{"compound": "Hg3Te2Cl2", "space_group": "I213", "system": "face: (1 1 0)", "method": "r2SCAN+rVV10", "surface energy of the most stable (110) termination [J/m2]": 0.34}
{"compound": "Gd4Bi2O9", "space_group": "I4/m", "system": "face: (1 1 0)", "method": "r2SCAN meta-GGA", "surface energy of the most stable (110) termination [J/m2]": 0.68}